Simulation summary

We ran rev-vdW-DF2 on the (001) surface of BaAgO2 (Cmcm) (4.4 Å film) (remark: doubtful: it includes the strain energy of another functional's geometry) and found that its γ_surf is 0.80 J m⁻².
We ran MACE-MPA-0 (machine-learned potential) on BaSn(001) (Cmcm) (9.5-Å-thick slab) and found that its γ_surf is 0.46 J m⁻².
When Zr2TiN3(001) (Immm) (18.9-Å-thick slab) is calculated with GGA-PBEsol, the γ_surf is 2.90 J m⁻².
When PtNiGeSi(110) (P4mm) (7.0-Å-thick slab) is calculated with GGA-PBEsol, the γ_surf is 0.93 J m⁻².
When Ga2NAs(11-20) (R3m) (5.4-Å-thick slab) is calculated with GGA-PBE (remark: doubtful: it includes the strain energy of another functional's geometry), the γ_surf is 0.34 J m⁻².
When the (001) surface of TiGeSi (C2/c) (6.5 Å film) is calculated with GGA-PBE, the γ_surf is 1.69 J m⁻².
When hexagonal CdTe(11-20) (6.9-Å-thick slab) is calculated with GGA-PBEsol, the γ_surf is 0.25 J m⁻².
We ran DFT-LDA on the (010) surface of MgCdZn2O4 (Amm2) (7.9 Å film) (remark: doubtful: it includes the strain energy of another functional's geometry) and found that its γ_surf is 2.66 J m⁻².
When Rb4HCl3(110) (P4/mmm) (12.9-Å-thick slab) is calculated with PBE+D3(BJ) (remark: doubtful: it includes the strain energy of another functional's geometry), the γ_surf is 0.18 J m⁻².
We ran GGA-PBEsol on Sr2CuO3(010) (Immm) (6.0-Å-thick slab) and found that its γ_surf is 1.36 J m⁻².
We ran SevenNet-l3i5 (machine-learned potential) on anatase TiO2(110) (I4_1/amd) (6.7-Å-thick slab) and found that its γ_surf is 1.20 J m⁻². Measurements on TiO2 (anatase, I41/amd) find a mean surface energy of 0.74 J/m² (anhydrous surface).
When the (001) surface of orthorhombic PtSi (Pnma) (8.9 Å film) is calculated with GGA-PBEsol, the γ_surf is 1.73 J m⁻².
We ran GGA-PBE on CuPt-ordered Ga0.5Al0.5As(11-20) (10.1-Å-thick slab) (remark: doubtful: it includes the strain energy of another functional's geometry) and found that its γ_surf is 0.64 J m⁻².
We ran WC on FeB-type TiSi(010) (Pnma) (11.0-Å-thick slab) (remark: doubtful: it includes the strain energy of another functional's geometry) and found that its γ_surf is 2.13 J m⁻².
When TaNbWC3(010) (Imm2) (6.7-Å-thick slab) is calculated with WC (remark: doubtful: it includes the strain energy of another functional's geometry), the γ_surf is 1.78 J m⁻².
We ran MACE-MPA-0 (machine-learned potential) on ZrRuN2(11-20) (R-3m) (9.9-Å-thick slab) and found that its γ_surf is 1.44 J m⁻².